Computed values

1. amorphous In-Ga-Zn oxide (In:Ga:Zn = 2:3:1), O atom (bonded to 1 In and 2 Ga; 3.21 Å from the defect) at an O vacancy with one H 2.6 Å away (charge -1; as H on metal; the missing O was bonded to 3 In; the metals nearest to the vacant site are In at 1.5 Å, In at 2.0 Å, In at 2.3 Å, Ga at 3.1 Å and Zn at 3.2 Å): r2SCAN (remark: such values missed their lab check; a learned potential made the glass; metals trap two of the electrons, and in HSE06 such forms are almost never as stable as charge +1) NQCC C_Q for ¹⁷O 5.91 MHz, quadrupolar asymmetry 0.33
2. m-ZrO$_2$, nearest-neighbor Vac$_{O}$–Ge$_{Zr}$ pair, charge +1, spin 1/2, on the O site with 3 Zr at a mean 2.09 Å, about C1 symmetry, nucleus: O with 3 Zr at 2.04 to 2.21 Å, 2.81 Å from the atom with the most spin: r2SCAN on HSE06 geometries (remark: this charge is never the stable one) ¹⁷O NQCC 1.20 MHz, spin-up minus spin-down electron count in the atom's Voronoi cell 0.067 electrons
3. α-cristobalite SiO$_2$(101) slab terminated by 2.4 Me3SiO and 2.4 OH groups per nm² of surface, F atom (bonded to Si; one of 2 alike) of intact adsorbed SiF2, coverage 0.61 per nm²: r2SCAN ΔSCF on r2SCAN+rVV10 geometries (remark: not checked against measurements; one of several forms of this termination; at best metastable, as a reacted form is lower) chemical shift ΔE$_b$ of the fluorine 1s binding energy relative to fluorine bonded to silicon in SiF$_2$ vapour -2.53 eV, initial-state contribution to the fluorine 1s chemical shift from fluorine bonded to silicon in SiF$_2$ vapour -1.20 eV, final-state contribution to the F 1s core-level shift relative to F bonded to Si in gas-phase SiF$_2$ -1.33 eV
4. a-In–Ga–Zn–O with cation ratio In:Ga:Zn = 1:4:1, O atom (bonded to 1 In, 1 Ga and 1 Zn; 3.30 Å from the defect) at an O vacancy (charge 0; the missing O was bonded to 1 In and 2 Ga; nearest metals Ga at 1.8 Å, In at 1.8 Å, Ga at 2.6 Å, Ga at 3.3 Å and Ga at 3.3 Å): r2SCAN (remark: such values missed their lab check; a learned potential made the glass) NQCC C_Q for ¹⁷O 5.18 MHz, quadrupolar asymmetry 0.16